| Compound | Symmetry | Method | Transverse speed of sound in a polycrystal [km/s] | Elastic Debye temperature [K] |
|---|---|---|---|---|
| Ti5Ir | Cmmm | PBEsol | 2.574 | 345.3 |